Computed values

Calculations on HgZnSSe (Pmm2) with PET-OMat-S (machine-learned potential) yield a formation energy per atom of -0.44 eV atom⁻¹.